Computed values

| formula | case | theory | average effective coordination number of O | mean bond length of oxygen atoms [Å] |
|---|---|---|---|---|
| Ga-doped polar orthorhombic Hf0.5Zr0.5O2 (Pca2₁) with Ga on 6.25% of cation sites and charge-compensating vacancies on 1.56% of O sites | (111) growth plane, -1% biaxial strain, disorder represented by a single quasi-random Hf15Zr15Ga2O63 supercell | r2SCAN+rVV10 | 3.3 | 2.115 |